{"compound": "(001) orthorhombic Ti3CN2 surface", "space_group": "#71", "system": "9.0 Å film", "method": "PBEsol", "density of states within about 0.2 eV of the Fermi level [states/eV per atom]": 0.473}
{"compound": "(11-20) WC-type molybdenum mononitride surface", "system": "5.7 Å film", "method": "PBE", "density of states within about 0.2 eV of the Fermi level [states/eV per atom]": 0.478}